Computed values

According to r2SCAN, Fe5Mn(001) surface (No. 38) (Fe-terminated, with Fe and Mn beneath) has an electron work function of 4.06 eV.
At the r2SCAN level, AuPdAgF6(100) surface (No. 102) (F-terminated, with 2 F beneath) shows an electron work function of 6.93 eV.
At the r2SCAN level, BiCaO3(10-17) surface (No. 146) (Bi-terminated, with O beneath) shows an electron work function of 4.51 eV.
According to r2SCAN, Ti6Si2B(0001) surface (No. 189) (Ti3B-terminated, with Ti3Si2 beneath) has an electron work function of 2.98 eV.
According to r2SCAN, the (11-20) surface of YMgZn (P-62m) (ending in half a plane of Mg over 2 Y) has an electron work function of 2.98 eV.
According to r2SCAN, the (101) surface of Y5Ni2Bi (I4/mcm) (ending in half a plane of Y over Y and Ni) has an electron work function of 2.82 eV.
At the r2SCAN level, Sn2Cu2Y(001) surface (No. 129) (Y-terminated, with Sn beneath) shows an electron work function of 3.11 eV.
According to r2SCAN, the (100) surface of Ag3SbO4 (P4122) (ending in Ag over 2 O) has an electron work function of 5.53 eV.